With DFT (r2SCAN), we obtain for TiPtGe (P4_2/mmc) a volume per atom of 18 Å3/atom.
Calculations on Sc4Si3GeO14 (R-3m) with DFT (r2SCAN) yield a volume per atom of 9 Å3/atom.